Formula  Space group  Method  Result
TiCo2RuSi5  P3m1  DFT (PBEsol)  ΔE_f -0.5 eV/atom
ZrTiTa2Si4Ge4  No. 25  MACE-MPA-0 (machine-learned potential)  mean atomic volume 17 Å³ per atom